Calculated properties

- MnFe2PdCo2 (P4mm): DFT (PBEsol) (remark: doubtful: it relaxed to a cell whose proportions differ from the given one's by over 8%) transverse elastic wave velocity in the polycrystal 3.063 km s⁻¹, θ_D from elastic constants 445.8 K
- tetragonal FeMn4Ta5 (#123): r2SCAN meta-GGA transverse elastic wave velocity in the polycrystal 2.897 km s⁻¹, θ_D from elastic constants 398.1 K